Calculated properties

Q: What does r2SCAN+rVV10 give for the reaction Si-O + HCl → Si-Cl + H-O of one molecule with one Si-O bond in amorphous SiO2 of ordinary density, built by bond switching (at one 1.62 Å bond picked for a low transition state, with the attacked Si bonded to 4 O, and the leaving O to 2 Si at an angle of 122° to the bond, at the transition state) (remark: the glass is a bond-switching model; the attacked bond doesn't fully break)?
A: The attacked-Si Bader charge is 3.22 e, the q_Bader(leaving O) is -1.55 e, the AIM charge on the chlorine atom from the reactant molecule is -0.64 e and the q_Bader(transferred H) is 0.60 e.

Task: estimate the r2SCAN result for nitrogen interstitial near the heterointerface of an amorphous HfO2 film on amorphous InGaZn4O7 (0.6 Å into the amorphous HfO2 from interface 2, bonded to 3 O at charge +5, bonded to 1 Hf + 1 In + 1 O + 1 Zn at charge -1, Fermi level at the VBM of amorphous InGaZn4O7, against N2 molecules) (remark: one site in one model; includes a wider rearrangement of the stack; not checked against measurements).
Answer: defect formation energy E_f for q = +1 2.01 eV and defect formation energy E_f for q = 0 3.58 eV

Task: estimate the HSE06 at r2SCAN's lattice result for Hf_La–O_i in A-type lanthanum(III) oxide (charge +1, at a 6-fold site of O, C1 symmetry, local vibrational mode: the only one found about its light atoms, mainly a stretch of O-O) (remark: its lab check passed, but had no case like this).
Answer: ν_harm 1005 cm-1

Q: What does r2SCAN on HSE06 geometries give for Ca_Ga–In_Ga in β-gallia (charge +1, spin 1, on the Ga site with 6 O at a mean 2.00 Å and the Ga site with 6 O at a mean 2.00 Å, about C1 symmetry, nucleus: In with 6 O at 2.07 to 2.22 Å, part of the defect, 3.76 Å from the atom with the most spin) (remark: the isotropic part lacks core polarization)?
A: The ¹¹⁵In isotropic hyperfine constant is -3.55 MHz and the ¹¹⁵In dipolar hyperfine coupling T (A∥ = A_iso + 2T) is 0.23 MHz.

Task: estimate the r2SCAN+rVV10 result for the reaction Fe(CO)5 → Fe(CO)4* + CO (neutral ligand's displacement) on β-Si3N4(0001) substrate with reactive-site densities of 6.0 NH2/nm² and 6.0 NH/nm² (1.50 nm² supercell).
Answer: d(Fe–N) at the TS (bond formed) 2.59 Å, TS bond length of the Fe–C bond that is cleaved 2.35 Å and lower bound on ν_imag at the transition state 194 cm-1

Task: estimate the ωB97M-V//r2SCAN+rVV10 result for the etch step (*Si)2(*SiH)Si(OH) + HF(g) + HF(g) → (*Si)2(*SiH)SiF + HF(g) + H2O(g) (HF replacing OH, with a second HF as the proton's relay) on Si(100)-(2×1) with one OH and one H on each dimer, all OH on the same side of the dimer row (1.18 nm² supercell) (remark: r2SCAN+rVV10 missed its lab check on barriers; a barrierless path may exist; a higher saddle may lie on the way; the saddle covers only a later part of the step; the surface is metastable, as it has a lower form).
Answer: activation energy from the adsorbed state 0.72 eV and overall energy barrier, desorption included (largest energy rise from any state to any later state) 1.00 eV

Q: What does one-shot HSE06 on r2SCAN+rVV10 orbitals and geometries give for a free-standing (110) film of 6 cation layers cut from rutile (P42/mnm) TiO2 (2×1 cell, bare, doped with 2 Lu for Ti and 1 O vacancy per 38 Å² cell, dopants in the second cation layer) (remark: not checked against measurements)?
A: The solution energy (taking up bixbyite Lu2O3 and giving off rutile TiO2) is 0.627 eV per Lu.

Q: What does r2SCAN-D4//ωB97X-D3(BJ) give for the product complex of the gas-phase ligand exchange Ni(acac)2 + Al(CH3)2Cl → Ni(acac)Cl + Al(acac)(CH3)2 (triplet; acac: acetylacetonate) (remark: not checked against measurements; a ground state's spin is unsure)?
A: The relative enthalpy at 298 K (vs. separated reactants) is -142.4 kJ/mol.

Q: What does rev-vdW-DF2 give for RhCl(PF3)2 adsorbed on Rh(111) precovered with 5.1 O per nm² (1.57 nm² cell) (remark: this method missed its lab check on clean surfaces)?
A: The E_ads (negative if bound) is -2.65 eV.

Task: estimate the ωB97M-V/SMD//B3LYP-D4 result for the aqueous oxidation of the Si-Sb bond of SiH2(OH)-SbH2 (a cluster model of antimony-doped silicon) by H2O2 with NH3 (3 further explicit waters, etchant at 1 mol/L, its parts already together, an alternative to the lowest path found, multistep oxidation) (remark: this method missed its lab check).
Answer: overall free-energy barrier ΔG‡ (25 °C, largest climb from the reactants or any earlier minimum) 56.4 kJ/mol

Q: What does binary-encounter-Bethe (BEB) theory on G0W0 levels//ωB97X-D3(BJ) give for gaseous MgEtCl (name: chloro(ethyl)magnesium) (remark: this method missed its lab check)?
A: The peak total electron-impact ionisation cross-section is 12.8 Å².

Task: estimate the r2SCAN on r2SCAN+rVV10 geometries result for a Ge atom (bonded to 4 N) of intact adsorbed Ge(NMe2)4 on adsorbate-free Cu(111) (adsorbate coverage of 1.14 per nm²) (remark: the hole is probably overscreened in this small cell).
Answer: Bader charge on core-ionised Ge, counting the hole's positive charge 2.16 e and Bader electrons gained by the adsorbate upon core-hole creation (overestimates the charge transfer) 0.55

Task: estimate the r2SCAN+rVV10 result for layered hexagonal AlN (layers constrained to be planar) doped with 12.5% Ca on the cation sublattice and charge-compensated by 4.17% vacancies on the N sublattice (σ = 0, single SQS configuration, Al42Ca6N46).
Answer: mean net Bader charge of Al 2.51 e, mean net Bader charge of Ca 1.36 e and mean net Bader charge of N -2.47 e

Task: estimate the HSE06 on r2SCAN geometries result for an O atom (bonded to 4 In; 2.71 Å from the defect) at an O vacancy holding two H (charge 0; as two H on metals; the missing O was bonded to 2 In and 1 Ga; nearest metals In at 1.8 Å, In at 2.1 Å, Ga at 2.9 Å, In at 3.2 Å and In at 3.5 Å) in amorphous phase of In-Ga-Zn-O with 10:1:1 cation stoichiometry (remark: such values missed their lab check; a learned potential made the glass).
Answer: ¹⁷O C_Q -2.31 MHz

Q: What does HSE06 on r2SCAN+rVV10 geometries give for a perovskite BaTiO3/BaZrO3 (001) superlattice (repeating sequence of 1 then 1 cation planes, unstressed cell) (remark: not checked against measurements)?
A: The energy of formation from the perovskites, 0.5 BaTiO3 + 0.5 BaZrO3 is 11.3 meV per formula unit.

Q: What does harmonic transition-state theory on rev-vdW-DF2 give for the reaction Ru(CH2CHCHCH2)(PhEt)* + O* → Ru(CH2CHCHCH2)* + cyclo[C(CH2CH3)(O)CHCHCHCHCH]* on Ru(0001) precovered with 5.0 O per nm² (1.59 nm² cell, PhEt: ethylbenzene) (remark: this method missed its lab check on clean surfaces' barriers; a pose with a barely broken bond is lower; an adsorbed state may be short-lived; the barrier may be far too high, as the path may not begin at the reactant's lowest pose; the barrier may be too low, as DFT didn't follow the whole path; DFT didn't follow the whole path; may be too fast, as any rise to the separated fragments isn't counted)?
A: The lg(kf/s⁻¹) at 200 °C, site-normalised, unit coverages is -1.8, the lg(kf/s⁻¹) at 300 °C, site-normalised, unit coverages is 0.8 and the lg(kf/s⁻¹) at 400 °C, site-normalised, unit coverages is 2.6.